* amorphous HfO$_2$ with 6.7 F atoms/nm², surface O atom (bonded to Hf, and to Mo of the adsorbate; 2.5 Å below the adsorbate-free surface's top heavy atom) beside intact adsorbed MoF6, 0.84 nm⁻² coverage: r2SCAN ΔSCF on r2SCAN+rVV10 geometries (remark: its lab check passed, but had no case like this; one small patch, and a learned potential made the glass; the surface is metastable, as it has a lower form; a bond of the surface opens; less sure, as electrons probably drifted into a level that the hole pulls down) core-level O 1s binding energy (from the vacuum level of the adsorbate-free surface, calibrated to one measured line) 537.03 eV, core-level O 1s binding-energy shift (relative to the substrate's own line) 1.40 eV, final-state (screening) part of the O 1s shift (relative to the substrate's own line) -0.08 eV